Computed values

Compound  Symmetry  System  Method  Remark  Result
lone tantalum atom on a free-standing one-layer 1H-WS2 membrane with a top-side S vacancy dimer  -  -  HSE06+rVV10 on r²SCAN+rVV10 geometries  the same calculation in r2SCAN+rVV10 missed its lab check  maximum binding energy over all sites, relative to the free atom (positive = bound) 6.78 eV; energy change from an adatom on the pristine sheet to the most stable site -4.62 eV
CN* on Ru(0001)  -  in-plane cell area 1.02 nm²  optB88-vdW//rev-vdW-DF2  -  Ē_f per adsorbate (θ = 8.8 nm⁻², zero of energy: CH4(g), NH3(g), H2(g)) 2.23 eV; Ē_f per adsorbate (θ = 9.8 nm⁻², zero of energy: CH4(g), NH3(g), H2(g)) 2.41 eV; Ē_f per adsorbate (θ = 13.8 nm⁻², zero of energy: CH4(g), NH3(g), H2(g)) 3.11 eV
bare CoSi2(111), ending in a Si-Co-Si trilayer  -  O atom (bonded to C, and to Si of the surface) of intact adsorbed acetone, coverage 0.91 per nm²  r²SCAN ΔSCF on r²SCAN+rVV10 geometries  its lab check passed, but had no case like this; a bond of the surface opens  O 1s BE (vs. EF, one-point calibration to experiment) 530.61 eV
the Σ11 (995)/(-3 -3 13)[1-10] asymmetric tilt grain boundary in fcc Ir  -  -  RPBE  not checked against measurements  work of separation of the interface 3.86 J/m^2
amorphous InGaZnO4 (a-InGaZnO4)  -  O atom (bonded to 1 In, 1 Ga and 1 Zn; 2.80 Å from the defect) at an O vacancy (charge +2; the missing O was bonded to 1 In and 3 Zn; nearest metals Zn at 2.2 Å, In at 2.2 Å, Zn at 2.4 Å, Zn at 2.5 Å and Zn at 3.3 Å)  r2SCAN meta-GGA  not checked against measurements; a learned potential made the glass; without the cell's charged background, about 0.2 eV higher per unit of positive charge; with the core hole its sign may differ  initial-state O 1s core-level shift (CLS) from the mean O binding energy in the defect-free film -0.03 eV; defect-induced initial-state shift in the O 1s binding energy of the same atom 0.66 eV
gaseous Fe(C2H4)(CO)4  -  name: tetracarbonyl(ethylene)iron  binary-encounter-Bethe (BEB) theory on Hartree-Fock orbitals with an ωB97M-V threshold  not checked against measurements; its ionization threshold is unsure; Hartree-Fock's electronic state may differ from DFT's  total electron-impact ionization cross section at 10 eV 0.244 Å²; total electron-impact ionization cross section at 12 eV 0.625 Å²; total electron-impact ionization cross section at 15 eV 1.45 Å²; total electron-impact ionization cross section at 20 eV 3.73 Å²; total electron-impact ionization cross section at 30 eV 9.17 Å²; total electron-impact ionization cross section at 50 eV 14.8 Å²
o-HfO2  No. 29  N dopant on an O site (N_O), lattice site of multiplicity 4 and Wyckoff letter a, bonded to 3 Hf and 1 O, bond lengths averaging 2.21 Å  r2SCAN meta-GGA  -  μ_N in the PAW sphere at defect charge state q = +4 0.39 Bohr magnetons; μ_N in the PAW sphere at defect charge state q = +2 0.53 Bohr magnetons; μ_N in the PAW sphere at defect charge state q = 0 0.54 Bohr magnetons
diamond cubic Si  Fd-3m  Pt on Si's site next to interstitial H, charge -1, C1 but nearly Cs symmetry, local vibrational mode: the 3rd highest of 3, a bend or wag of H across its bond to Pt  r2SCAN meta-GGA  the ground state's spin is unsure  harmonic frequency 578 cm^-1; ω_harm (64-site cell, 1 k-point) 609 cm^-1; ω_harm (one nearby Si as ³⁰Si instead of ²⁸Si) 577 cm^-1